Calculations on TiI4 adsorbed on a full inhibitor layer of (dimethylamino)trimethylsilane (bound by SiMe3(NMe2) + H* → SiC3H9* + C2H7N; 2.8 per nm²) on amorphous SiO2 with 4.1 OH/nm² (1.45 nm² of surface per supercell) with transition-state theory on optB88-vdW//r²SCAN+rVV10 (remark: not checked against measurements; one patch of a glass that a learned potential made; the slab has a lower form; with estimated vibrations) yield a log10 of the molecular desorption rate constant in s⁻¹ at 250 °C of 12.6.
With transition-state theory on optB88-vdW//r²SCAN+rVV10, we obtain for trimethylgallium adsorbed on a full inhibitor layer of (dimethylamino)trimethylsilane (bound by SiMe3(NMe2) + H* → SiC3H9* + C2H7N; 2.5 per nm²) on amorphous HfO2 with 6.7 OH per nm² (1.19 nm² cell) (remark: not checked against measurements; one patch of a glass that a learned potential made; with estimated vibrations) a log10 of the molecular desorption rate constant in s⁻¹ at 150 °C of 12.5.
Calculations on Mo(CO)6 adsorbed on a full inhibitor layer of pyridine (bound by pyridine → C5H4N* + ½ H2; 4.5 per nm²) on pristine (100) surface of TiN (1.78 nm² of surface per supercell) with transition-state theory on r²SCAN+rVV10 (remark: not checked against measurements; its electronic state is in doubt; with estimated vibrations) yield a log10 of the molecular desorption rate constant in s⁻¹ at 150 °C of 12.4.
With transition-state theory on optB88-vdW//r²SCAN+rVV10, we obtain for (ethylcyclopentadienyl)(pyrrolyl)ruthenium adsorbed on a full inhibitor layer of butanethiol (bound by BuSH → C4H9S* + ½ H2; 6.1 per nm²), less one molecule per cell, on clean (111) facet of Cu (1.48 nm² of surface per supercell) (remark: not checked against measurements; with estimated vibrations) a log10 of the molecular desorption rate constant in s⁻¹ at 150 °C of 9.1, a log10 of the molecular desorption rate constant in s⁻¹ at 250 °C of 10.8 and a log10 of the molecular desorption rate constant in s⁻¹ at 350 °C of 11.9.